1. V$_{2}$LiKSi$_{4}$O$_{12}$ (space group C2/m), temperature: 300: r2SCAN+U four-phonon contribution to the total scattering rate of heat-carrying phonons at 300 K (BTE, r2SCAN+U) 14.3 %, thermal-conductivity-weighted median phonon mean free path Λ$_{50}$ at 300 K (Boltzmann transport, r2SCAN with Hubbard U) 11.1 nm
2. SrCuPt2O6 (space group Cmmm), temperature: 300: r2SCAN+U four-phonon contribution to the total scattering rate of heat-carrying phonons at 300 K (BTE, r2SCAN+U) 6.7 %, thermal-conductivity-weighted median phonon mean free path Λ$_{50}$ at 300 K (Boltzmann transport, r2SCAN with Hubbard U) 132.3 nm
3. scheelite-type strontium molybdate (space group I4$_{1}$/a): r2SCAN+U four-phonon contribution to the total scattering rate of heat-carrying phonons at 300 K (BTE, r2SCAN+U) 7.9 %
4. In$_{2}$MnO$_{4}$ (space group Fd-3m), temperature: 300, grain: 50: r2SCAN+U four-phonon contribution to the total scattering rate of heat-carrying phonons at 300 K (BTE, r2SCAN+U) 4.8 %, thermal-conductivity-weighted median phonon mean free path Λ$_{50}$ at 300 K (Boltzmann transport, r2SCAN with Hubbard U) 211.8 nm, ratio of polycrystalline (50 nm grains) to single-crystal lattice thermal conductivity at 300 K in r2SCAN+U 29 %
5. Cu2ZnO3 (space group I-4m2), temperature: 300: r2SCAN+U four-phonon contribution to the total scattering rate of heat-carrying phonons at 300 K (BTE, r2SCAN+U) 12.6 %, thermal-conductivity-weighted median phonon mean free path Λ$_{50}$ at 300 K (Boltzmann transport, r2SCAN with Hubbard U) 44.5 nm, gain in phonon thermal conductivity at 300 K with a single isotope per element (r2SCAN with a Hubbard U) 4.2 %
6. VMg$_{4}$O$_{5}$ (space group R-3m), temperature: 300: r2SCAN+U four-phonon contribution to the total scattering rate of heat-carrying phonons at 300 K (BTE, r2SCAN+U) 11.2 %, thermal-conductivity-weighted median phonon mean free path Λ$_{50}$ at 300 K (Boltzmann transport, r2SCAN with Hubbard U) 22.5 nm, gain in phonon thermal conductivity at 300 K with a single isotope per element (r2SCAN with a Hubbard U) 9.2 %
7. Cu2O(SeO3) (space group P213), temperature: 300: r2SCAN+U four-phonon contribution to the total scattering rate of heat-carrying phonons at 300 K (BTE, r2SCAN+U) 34.5 %, thermal-conductivity-weighted median phonon mean free path Λ$_{50}$ at 300 K (Boltzmann transport, r2SCAN with Hubbard U) 5.9 nm
8. ilmenite-type MnZnO$_{3}$, temperature: 300: r2SCAN+U four-phonon contribution to the total scattering rate of heat-carrying phonons at 300 K (BTE, r2SCAN+U) 12.0 %, thermal-conductivity-weighted median phonon mean free path Λ$_{50}$ at 300 K (Boltzmann transport, r2SCAN with Hubbard U) 56.4 nm